DFT results

Task: estimate the r²SCAN result for HgMgS2 [I-42d].
Answer: bulk elastic modulus 59 GPa

Q: What does r²SCAN+U give for MoNi16O48Sr15 [P1]?
A: The bulk elastic modulus is 92 GPa.

Q: What does r²SCAN give for FeIr5 [Cmmm]?
A: The bulk elastic modulus is 326 GPa.

Task: estimate the GGA-PBEsol result for β-Al3Dy [R-3m].
Answer: bulk elastic modulus 82 GPa